Compound; Space group; Method; K0 [GPa]
Zr₄AuC₂P; P-6m2; r2SCAN; 166